Computed values

Crystal & Symmetry & Case & Functional & Remark & Specific surface energy [J m-2] \\
\hline
tetragonal ScBaSi & P4/nmm & (101) surface, 8.0-Å-thick slab & DFT (LDA) & doubtful: it includes the strain energy of another functional's geometry & 1.00 \\
L10 NiFe & P4/mmm & (110) surface, 7.0-Å-thick slab & mBEEF & doubtful: it includes the strain energy of another functional's geometry & 2.39 \\
TiCu2 & Cmcm & (100) surface, 11.8 Å film & DFT-HSE06 & doubtful: it includes the strain energy of another functional's geometry & 2.25 \\
tetragonal Pd$_{4}$Cr & I4/m & (110) surface, 8.6-Å-thick slab & DFT-HSE06 & not the ground state; doubtful: it includes the strain energy of another functional's geometry & 1.53 \\
rhombohedral Zn$_{3}$Mg$_{2}$SSe$_{4}$ & R3m & (11-20) surface, 6.0-Å-thick slab & DFT-r2SCAN & - & 0.49 \\
orthorhombic Rh$_{2}$Ta & Cmcm & (001) surface, 5.8-Å-thick slab & DFT-HSE06 & doubtful: it includes the strain energy of another functional's geometry & 2.69 \\
trigonal Al$_{6}$Cu$_{3}$Ni & P3m1 & (11-20) surface, 4.1-Å-thick slab & DFT-PBEsol & - & 1.37 \\
tetragonal GaIr$_{2}$Ti & I4/mmm & (100) surface, 8.1-Å-thick slab & optPBE-vdW & doubtful: it includes the strain energy of another functional's geometry & 2.37 \\